DFT results

compound & space group & theory & Θ$_D$ (elastic) [K] \\
\hline
Ag$_3$NO$_3$S & R3c & PBEsol & 157.8 \\
K$_3$RbAu$_2$P$_2$ & Pm & SevenNet-l3i5 (machine-learned potential) & 137.7 \\